DFT results

* As_Si at the CoSi2(111) (Si-terminated)/TaN(0001) (WC-type, N-terminated) coincidence interface, interfacial solute density of one atom per 0.86 nm², 7:12 surface cells in coincidence at 10.9°, TaN side strained by -2.2% and -2.2%: PBEsol (remark: not checked against measurements; an idealized interface, with no sites tried inside the TaN; a lower structure may exist; the clean interface may be only metastable) impurity segregation energy at the most favourable site with respect to a substitutional lattice site in bulk CoSi2 (negative = exothermic) -0.30 eV
* substitutional Al on Si sites at the Σ11 (113)[1-10] symmetric tilt grain boundary of fluorite-type CoSi2, Γ = 1/0.94 atoms/nm²: r2SCAN (remark: not checked against measurements) impurity segregation energy at the most favourable site with respect to a substitutional lattice site in bulk CoSi2 (negative = exothermic) -0.64 eV
* S substituting for Co at the coincidence interface of Si-terminated CoSi2(111) with Si-terminated 3C-SiC(111), substitution at the most open Co site, coverage one solute per 1.10 nm², 9 and 13 surface cells matched, relative rotation 13.9°, SiC strained 1.5% and 1.5%: r2SCAN (remark: not checked against measurements; an idealized interface, with no sites tried inside the SiC) impurity segregation energy with respect to a substitutional lattice site in bulk CoSi2 (negative if bound) 0.06 eV